Computed values

According to HSE06, Ti on Cd's site in wurtzite CdS in P63mc (remark: this method missed its lab check on levels) has a no-phonon line energy for electron trapping by the defect in charge state +2 of 1.44 eV, a relaxation energy E_rel (electron capture, initial charge +2) of 0.51 eV, a mean phonon energy of the q → q − 1 electron-capture transition with q = +2 of 41 meV, a lower limit on the Huang–Rhys factor for electron capture by a center of charge +2 of 12.4, a classical ΔEb for nonradiative electron capture at charge +2 of 0.43 eV and a luminescence band maximum for radiative capture of an electron by the defect with charge +2 of 0.93 eV. At the HSE06 level, the point defect Ag_Zn in zinc selenide (ZnSe) shows a no-phonon line energy for electron trapping by the defect in charge state 0 of 1.94 eV, a relaxation energy E_rel (electron capture, initial charge 0) of 0.18 eV, a mean phonon energy of the q → q − 1 electron-capture transition with q = 0 of 24 meV, a lower limit on the Huang–Rhys factor for electron capture by a center of charge 0 of 7.3, a classical ΔEb for nonradiative electron capture at charge 0 of 4.42 eV and a luminescence band maximum for radiative capture of an electron by the defect with charge 0 of 1.76 eV. At the r²SCAN with HSE06 band edges level, the point defect S_O in indium gallium zinc oxide (ZnInGaO4) in R3m, rhombohedral (Wyckoff 3a site, coordinated by 1 Ga and 3 Zn, mean neighbour distance 1.98 Å) shows a no-phonon line energy for electron trapping by the defect in charge state +1 of 2.08 eV, a relaxation energy E_rel (electron capture, initial charge +1) of 0.47 eV, a mean phonon energy of the q → q − 1 electron-capture transition with q = +1 of 56 meV, a lower limit on the Huang–Rhys factor for electron capture by a center of charge +1 of 8.5, a classical ΔEb for nonradiative electron capture at charge +1 of 1.37 eV and a FWHM at 300 K of the luminescence from electron capture by a centre of charge +1 of 0.43 eV. At the HSE06 level, Nb on Ge's site in alpha-GeTe in R3m (remark: this method missed its lab check on levels) shows a no-phonon line energy for electron trapping by the defect in charge state +1 of 0.56 eV, a relaxation energy E_rel (electron capture, initial charge +1) of 0.12 eV, a mean phonon energy of the q → q − 1 electron-capture transition with q = +1 of 13 meV, a lower limit on the Huang–Rhys factor for electron capture by a center of charge +1 of 9.3, a classical ΔEb for nonradiative electron capture at charge +1 of 0.39 eV and a luminescence band maximum for radiative capture of an electron by the defect with charge +1 of 0.44 eV. According to DD-RSH-CAM, the point defect Cu_i in HZO (HfZrO4) in P-1, triclinic (ordered alloy) (remark: a lower state may be missing; this method missed its lab check on levels) has a ZPL for capture of a valence-band hole (initial charge state +1) of 3.85 eV, a reorganisation energy λ for hole capture by a centre of charge +1 of 1.99 eV, a mean energy of the phonons coupled to hole capture by a centre of charge +1 of 46 meV, a classical activation barrier to radiationless hole capture at a centre of charge +1 of 0.43 eV, an emission peak energy for radiative hole capture in charge state +1 of 1.86 eV and a photoluminescence linewidth at 300 K for recombination of a valence-band hole with the defect in charge state +1 of 0.84 eV. At the DD-RSH-CAM level, the point defect Co_Al in rhombohedral aluminum fluoride (remark: this method missed its lab check on levels) shows a ZPL for capture of a valence-band hole (initial charge state -1) of 8.42 eV, a reorganisation energy λ for hole capture by a centre of charge -1 of 1.67 eV, a mean energy of the phonons coupled to hole capture by a centre of charge -1 of 85 meV, a Huang–Rhys factor (lower bound) for hole capture in the -1 charge state of 19.6, a classical activation barrier to radiationless hole capture at a centre of charge -1 of 6.79 eV and an emission peak energy for radiative hole capture in charge state -1 of 6.74 eV. According to HSE06, Co on Al's site in GaAl7N8 in Cm (an ordered alloy, on the 2a site with 4 N neighbours at a mean 1.90 Å) (remark: this method missed its lab check on levels) has a no-phonon line energy for electron trapping by the defect in charge state 0 of 3.23 eV, a relaxation energy E_rel (electron capture, initial charge 0) of 0.64 eV, a mean phonon energy of the q → q − 1 electron-capture transition with q = 0 of 88 meV, a lower limit on the Huang–Rhys factor for electron capture by a center of charge 0 of 7.2, a classical ΔEb for nonradiative electron capture at charge 0 of 2.65 eV and a luminescence band maximum for radiative capture of an electron by the defect with charge 0 of 2.60 eV. At the DD-RSH-CAM level, the point defect N_O in o-hafnium oxide in Pca2_1, orthorhombic (Wyckoff 4a site, coordinated by 3 Hf and 1 O, mean neighbour distance 2.21 Å) (remark: this method missed its lab check on levels) shows a no-phonon line energy for electron trapping by the defect in charge state 0 of 4.01 eV, a relaxation energy E_rel (electron capture, initial charge 0) of 1.28 eV, a mean phonon energy of the q → q − 1 electron-capture transition with q = 0 of 52 meV, a lower limit on the Huang–Rhys factor for electron capture by a center of charge 0 of 24.4, a classical ΔEb for nonradiative electron capture at charge 0 of 1.46 eV and a luminescence band maximum for radiative capture of an electron by the defect with charge 0 of 2.73 eV. At the DD-RSH-CAM level, the point defect Sr_W in 2H-tungsten disulfide (remark: not converged with the cell's size; a lower state may be missing) shows a ZPL for capture of a valence-band hole (initial charge state -2) of 0.86 eV, a reorganisation energy λ for hole capture by a centre of charge -2 of 0.06 eV, an emission peak energy for radiative hole capture in charge state -2 of 0.79 eV and a photoluminescence linewidth at 300 K for recombination of a valence-band hole with the defect in charge state -2 of 0.14 eV. At the DD-RSH-CAM level, the point defect Cl_O in zeta-niobium pentoxide (Wyckoff position 8f, coordinated by 2 Nb at 1.94 Å on average) (remark: a lower state may be missing; this method missed its lab check on levels) shows a ZPL for capture of a valence-band hole (initial charge state 0) of 4.07 eV, a reorganisation energy λ for hole capture by a centre of charge 0 of 0.89 eV, a mean energy of the phonons coupled to hole capture by a centre of charge 0 of 85 meV, a Huang–Rhys factor (lower bound) for hole capture in the 0 charge state of 10.4, a classical activation barrier to radiationless hole capture at a centre of charge 0 of 2.85 eV and an emission peak energy for radiative hole capture in charge state 0 of 3.18 eV. At the r²SCAN with HSE06 band edges level, the point defect Pd_Si in alpha-silicon nitride (6c site, 4-fold coordinated by nitrogen, average site–N distance 1.74 Å) shows a ZPL for capture of a valence-band hole (initial charge state -2) of 3.48 eV, a reorganisation energy λ for hole capture by a centre of charge -2 of 0.96 eV, a mean energy of the phonons coupled to hole capture by a centre of charge -2 of 62 meV, a classical activation barrier to radiationless hole capture at a centre of charge -2 of 1.64 eV and a photoluminescence linewidth at 300 K for recombination of a valence-band hole with the defect in charge state -2 of 0.63 eV. According to HSE06, the point defect Ba_Mg in magnesium oxide (MgO) has a no-phonon line energy for electron trapping by the defect in charge state +1 of 5.98 eV, a relaxation energy E_rel (electron capture, initial charge +1) of 1.08 eV, a mean phonon energy of the q → q − 1 electron-capture transition with q = +1 of 77 meV, a lower limit on the Huang–Rhys factor for electron capture by a center of charge +1 of 14.0, a classical ΔEb for nonradiative electron capture at charge +1 of 5.59 eV and a luminescence band maximum for radiative capture of an electron by the defect with charge +1 of 4.90 eV. According to r²SCAN with HSE06 band edges + a polaron self-interaction correction, In on Sn's site in rutile SnO2 in P42/mnm (remark: this method missed its lab check on levels) has a no-phonon line energy for electron trapping by the defect in charge state 0 of 2.00 eV, a relaxation energy E_rel (electron capture, initial charge 0) of 1.02 eV, a mean phonon energy of the q → q − 1 electron-capture transition with q = 0 of 50 meV, a lower limit on the Huang–Rhys factor for electron capture by a center of charge 0 of 20.5, a classical ΔEb for nonradiative electron capture at charge 0 of 0.23 eV and a FWHM at 300 K of the luminescence from electron capture by a centre of charge 0 of 0.62 eV. At the DD-RSH-CAM level, interstitial C in CuAu-ordered GaAlAs2 in P-4m2 (an ordered alloy) (remark: a lower state may be missing; a charge may not be stable; this method missed its lab check on levels) shows a ZPL for capture of a valence-band hole (initial charge state -1) of 1.30 eV, a reorganisation energy λ for hole capture by a centre of charge -1 of 0.75 eV, an emission peak energy for radiative hole capture in charge state -1 of 0.55 eV and a photoluminescence linewidth at 300 K for recombination of a valence-band hole with the defect in charge state -1 of 0.48 eV. At the r²SCAN with HSE06 band edges + a polaron self-interaction correction level, the point defect Be_Ga in beta-gallium oxide (4i Wyckoff site, 4 O neighbours, mean distance 1.85 Å) (remark: this method missed its lab check on levels) shows a no-phonon line energy for electron trapping by the defect in charge state 0 of 2.60 eV, a relaxation energy E_rel (electron capture, initial charge 0) of 1.19 eV, a mean phonon energy of the q → q − 1 electron-capture transition with q = 0 of 61 meV, a lower limit on the Huang–Rhys factor for electron capture by a center of charge 0 of 19.5, a classical ΔEb for nonradiative electron capture at charge 0 of 0.41 eV and a FWHM at 300 K of the luminescence from electron capture by a centre of charge 0 of 0.70 eV. According to DD-RSH-CAM, the point defect Cr_Ge in zinc-blende GeSi (remark: this method missed its lab check on levels) has a ZPL for capture of a valence-band hole (initial charge state -1) of 0.61 eV.